Calculated properties

At the transition-state theory on r2SCAN+rVV10 with PBEsol's prefactor level, a single Rh adatom at a B-type step on Rh(111) with Mg in every other edge site (remark: this method missed its lab check on barriers; the adatom is metastable, as it's lower once it enters or rearranges the surface; the slab's magnetism may be an artefact; the added element's arrangement is assumed) shows a rate per path of hopping along the step's foot (25 °C) of 5.0 s⁻¹, a rate per path of hopping along the step's foot (100 °C) of 1100 s⁻¹, a rate per path of hopping along the step's foot (250 °C) of 530000 s⁻¹ and a rate per path of hopping along the step's foot (400 °C) of 1.6e+07 s⁻¹.

At the rev-vdW-DF2 level, cleavage of hydrogen from surface-bound CHNH, with CNH and H both staying adsorbed, on CoSi$_{2}$(111) terminated by silicon (remark: this method missed its lab check; the barrier may be too low, as DFT didn't follow the whole path) shows an activation barrier from the adsorbed reactant of 1.27 eV.

According to LAK ΔSCF on r2SCAN geometries, an In atom (neighbours O at 2.05, 2.13, 2.19 and 2.26 Å; H at 1.82 Å; nearest metal In at 3.03 Å; 1.82 Å from the defect) at an O vacancy holding one H (charge +1; as H on metal; the missing O was bonded to 3 In and 1 Ga; nearest metals In at 2.0 Å, In at 2.2 Å, In at 2.3 Å, Ga at 2.8 Å and Zn at 3.2 Å) in a-In–Ga–Zn–O with cation ratio In:Ga:Zn = 3:1:2 (remark: not checked against measurements; a learned potential made the glass; without the cell's charged background, about 0.2 eV higher per unit of positive charge) has a core-level In 3d binding-energy shift (relative to its element's mean in the defect-free film) of 0.46 eV.

According to r2SCAN+rVV10, tetragonal PbTiO$_{3}$:Ca (Ca_Pb at a head-to-tail 90° DW, wall plane (101)) (charge: 0, defect position (nonpolar parent cell): (0, 0, 0), domain-wall area per defect: 89 Å²) (remark: not checked against measurements) has a binding energy to the wall (positive if they attract) of 0.002 eV and a size of its energy difference between the two domains of 0.000 eV.

At the DFT (r2SCAN) level, a Hf-on-Al substitution (Hf$_{\mathrm{Al}}$) in α-Al$_{2}$O$_{3}$ (charge state +1) shows a Bader charge of O (mean over 3 atoms 2.0 Å from the defect's centre) of -1.54 e, a Bader charge of O (mean over 3 atoms 2.1 Å from the defect's centre) of -1.58 e, a Bader charge of Al (one atom 2.8 Å from the defect's centre) of 2.51 e, a Bader charge of Al (mean over 3 atoms 2.9 Å from the defect's centre) of 2.51 e, a Bader charge of O (mean over 3 atoms 3.2 Å from the defect's centre) of -1.67 e and a Bader charge of Al (mean over 2 atoms 3.3 Å from the defect's centre) of 2.51 e.

According to PBE0-D3(BJ)/SMD//B3LYP-D4, the cleavage of the Si–N bond of the silicon nitride cluster model Si(NH$_{2}$)$_{2}$F-NHSiH$_{3}$ by HF in aqueous solution (1 further explicit water, etchant at 1 mol/L, associative path) (remark: this method missed its lab check; the change with temperature is unreliable; probably overstates the barrier, as another protonated group would leave first; ωB97M-V's Si-N barriers are far below those from measured etch rates) has a log10 of the Eyring rate per bond in s⁻¹ (80 °C, 1 mol/L of etchant) of 1.6.

At the DFT-PBEsol level, the fcc Cu Σ3(111)[1-10] symmetric tilt GB (coherent twin) with B solute (boundary loaded with 1.51 solute atoms per nm²) (remark: the same calculation in r2SCAN missed its lab check; the solute's site lies off the boundary plane) shows a segregation energy from its most stable site in bulk Cu (negative if bound) (most stable site) of 0.00 eV.

At the ωB97M-V//ωB97X-D3(BJ) level, the gas-phase dissociation TaCl5(NCMe)⁻ → TaCl5⁻ + MeCN (NCMe: acetonitrile) (remark: not checked against measurements) shows a dissociation energy at 0 K of 0.37 eV.

At the PW6B95-D3(BJ)//ωB97X-D3(BJ) level, the gas-phase protolysis MoCp(CO)2(NO) + N2H4 → Mo(NH2NH)(CO)2(NO) + CpH (remark: the same calculation in ωB97M-V missed its lab check on transition metals' reaction enthalpies) shows a reaction enthalpy at 298 K of 134.1 kJ/mol.

According to DFT (r2SCAN), vacancy-mediated Mn diffusion in ZrN (Fm-3m) (replacing nitrogen, with a nitrogen-site vacancy as its partner) has a Bader charge of Mn (in the lowest state) of -1.79 e, a magnetic moment of Mn (in the lowest state) of 0.0 μB, a relaxation volume (in the lowest state) of 11.8 Å³ and a shortest Mn-Zr distance (in the lowest state) of 2.34 Å.

At the DFT-PBEsol level, the band of the scissor of BH2 bonded to two Ge (one mode per cell) at the reacting site after the step B2H6(g) → BH3* + BH3(g) (at the two atoms of one dimer (bare Ge and bare Ge)) on otherwise H-covered Si(001)-2×1, with its top layer of Ge (A$_{cell}$ = 2.4 nm²) (remark: not checked against measurements; the product may have lower forms; rough, from few k-points) shows an infrared intensity (per cell, summed over both in-plane directions) of 0.0 km/mol.

At the LAK on r2SCAN geometries level, a Ga atom (bonded to 5 O; 1.98 Å from the defect) at an O vacancy (charge +2; the missing O was bonded to 3 Ga; nearest metals Ga at 2.0 Å, Ga at 2.1 Å, Ga at 2.5 Å, In at 3.0 Å and Ga at 3.3 Å) in a-InGaO (In:Ga = 1:5) (remark: such values missed their lab check; a learned potential made the glass) shows a quadrupole coupling C_Q of ⁷¹Ga of -24.3 MHz.